Q: What does r2SCAN give for KLiCoO3 (potassium lithium cobalt oxide) in Cmcm?
A: The mean-field ordering temperature is 112 K, the Weiss temperature θ_W is -122 K, the magnon band width is 21 meV and the spin-wave velocity v_sw (maximum) is 8.4 km/s.

Q: What does r2SCAN give for SrAg2CrF8 in P2/m?
A: The mean-field ordering temperature is 107 K, the Weiss temperature θ_W is 107 K, the magnon band width is 40 meV, the stiffness constant D in the magnon dispersion E = Dq² is 165 meV Å² and the A_exch is 0.78 pJ/m.

Q: What does r2SCAN give for α-NaMnO2 in C2/m?
A: The mean-field ordering temperature is 214 K, the Weiss temperature θ_W is -293 K, the magnon band width is 33 meV and the spin-wave velocity v_sw (maximum) is 13 km/s.

Task: estimate the r2SCAN result for V11Fe in Immm.
Answer: mean-field ordering temperature 369 K and Weiss temperature θ_W -412 K

Task: estimate the r2SCAN result for Sr3Mn2N4 (strontium manganese nitride) in Pnna.
Answer: mean-field ordering temperature 756 K, Weiss temperature θ_W -783 K and magnon band width 154 meV